DFT results

We ran r2SCAN+rVV10 on alpha-PbO [P4/nmm] and found that its formation energy per atom is -1.28 eV per atom. As measured, PbO (P4/nmm) has a formation enthalpy of -218.99 kJ/mol (α, red, tetragonal, 298.15 K).
When GaAuHf [P-6m2, hexagonal] is calculated with vdW-DF-C09, the calculated Eg is 0.00 eV.
We ran PBEsol on TaHf5C4 [P-3m1, trigonal] (at the lattice parameters of Hf5VC4) (remark: doubtful: the k-mesh, or the interpolation on it, may be too coarse) and found that its DOS within ~0.2 eV of EF is 0.349 states/eV per atom.
When PbSi3CGe3 [Cm, monoclinic] is calculated with PET-MAD-S 1.6 (machine-learned potential), the B0 is 86 GPa.
When ZnPbSeTe [P3m1, trigonal] is calculated with PBE, the calculated direct band gap is 1.423 eV.
When NbTaK2O6 [P4/mmm, tetragonal] is calculated with PBEsol, the isotropic shear modulus μ (Hill approximation) is 124.6 GPa, the VRH Young's modulus is 308.8 GPa, the total-energy difference E − E_Pmm2 is 0.60 meV/atom, the Poisson's ratio (Voigt–Reuss–Hill average) is 0.239 and the longitudinal sound speed in the polycrystalline material is 7.871 km/s.
When Sn2ZnCuO6 [R3, rhombohedral] is calculated with PBEsol, the formation energy per atom is -1.35 eV per atom.
When fluorite-type ScH2 [Fm-3m] (+3% biaxial strain in the (001) plane) is calculated with r2SCAN (remark: without LO-TO splitting), the highest optical phonon frequency at Γ is 1206 cm-1.